Within AM05, N substituting for O (next to 1 Cd, 2 Mg and 1 Zn) in MgCdZn2O4 (Pm) (1 in 16) is found to have a total spin moment ms of the cell of 1 μB and a largest on-site spin moment of 0.508 μB.